{"formula": "the aqueous oxidation of the Si-H bond of Si(OSiH3)3-H (a cluster model of silicon's native oxide) by H2O2 with H3O⁺", "case": "3 further explicit waters, etchant at 1 mol/L, its parts already together, multistep oxidation", "xc": "ωB97M-V/SMD//B3LYP-D4", "remark": "this method missed its lab check", "Gibbs free energy of association of the separated reactants into the reactant complex at 25 °C [kJ mol⁻¹]": 30.3, "Gibbs free energy of the first transition state (Si-O bond formation and 2 H transfers) relative to the separated reactants at 25 °C [kJ mol⁻¹]": 87.3, "ΔGIM relative to the sum of the isolated reactants (adduct intermediate, T = 25 °C) [kJ mol⁻¹]": 79.5, "Gibbs energy of the second transition state relative to the separated reactants (H-O forms, Si-H breaks, O-O breaks and 2 H transfers, 25 °C) [kJ/mol]": 122.7, "ΔGPC relative to isolated reactants (T = 25 °C) [kJ mol⁻¹]": -438.0}
{"formula": "pristine Cu(111)", "case": "reaction [CHO2]* + Hf(NMe2)4 → NMe2* + [CHO2]Hf(NMe2)3* (Hf(NMe2)4 = tetrakis(dimethylamido)hafnium) at a full inhibitor layer of HCOOH (bound by HCOOH → CHO2* + ½ H2; 6.7 per nm²), 1.48 nm² cell", "xc": "optB88-vdW//r²SCAN+rVV10", "remark": "not checked against measurements; from a constrained structure, not a true saddle", "transition-state energy referenced to the reactants at infinite separation [eV]": -0.09, "ETS − EIS, with the adsorbed state as initial state (IS) [eV]": 1.06}
{"formula": "hafnium dioxide (HfO2)", "sg": "P21/c", "case": "baddeleyite structure, axes a < b < c, β = 100°, in biaxial tension in (100), equal strains in the plane, free along its normal", "xc": "r²SCAN", "elastic strain energy per atom under a biaxial strain of 5.2% [meV per atom]": 73.1, "elastic strain energy per atom under a biaxial strain of 5.5% [meV per atom]": 69.5, "elastic strain energy per atom under a biaxial strain of 6% [meV per atom]": 64.7}
{"formula": "InGaZnO4 in the amorphous phase", "case": "In atom (bonded to 6 O at 2.07 to 2.28 Å), defect-free, quenched sample 2", "xc": "HSE06 on r²SCAN geometries", "remark": "such values missed their lab check, which had only other elements; a learned potential made the glass", "C_Q (e²qQ/h) of ¹¹⁵In [MHz]": -160}
{"formula": "amorphous Ga-Zn oxide (Ga:Zn = 1:2)", "case": "Zn atom (bonded to 4 O; 3.67 Å from the defect) at interstitial H (charge -1; as H on metal; nearest metals Zn at 1.6 Å, Zn at 1.8 Å, Ga at 2.8 Å, Ga at 2.9 Å and Ga at 3.1 Å)", "xc": "HSE06 on r²SCAN geometries", "remark": "such values missed their lab check; a learned potential made the glass; usually not the lowest form at this charge; the sign means little, as η is near 1", "⁶⁷Zn NMR quadrupolar coupling parameter C_Q [MHz]": -6.4}
{"formula": "Ti-doped polar orthorhombic ZrO2 (Pca2₁) with Ti on 3.12% of cation sites", "case": "stress-free, one quasi-random Zr31TiO64 cell", "xc": "r²SCAN+rVV10", "density ρ [g/cm^3]": 5.996, "effective polar optical phonon frequency [cm⁻¹]": 300}
{"formula": "amorphous In-Ga-O with In:Ga = 1:1", "case": "O atom (bonded to 2 In and 2 Ga; 2.60 Å from the defect) at interstitial H (charge -1; as H on metal; nearest metals Ga at 1.6 Å, In at 1.8 Å, Ga at 3.3 Å, In at 3.3 Å and In at 3.5 Å)", "xc": "HSE06 on r²SCAN geometries", "remark": "such values missed their lab check; a learned potential made the glass; usually not the lowest form at this charge; includes a lasting rearrangement of the glass", "electric quadrupole coupling constant C_Q of the O-17 nucleus [MHz]": 2.14}
{"formula": "N at the coincidence-site-lattice interface Cu(111)/bcc Ta(110)", "case": "one solute atom per 0.78 nm², matched at 14:10 surface cells, rotated by 10.2°, Ta strained by 3.1% and -2.7%", "xc": "r²SCAN", "remark": "this method missed its lab check; an idealized interface, with no sites tried inside the Ta; the conductor would break within itself first", "ΔW_sep per solute atom (Rice-Wang), solute on the Cu fracture surface, negative for embrittlement [eV]": 3.84, "W_sep(segregated) − W_sep(clean), solute on the Cu free surface [J m⁻²]": 0.79}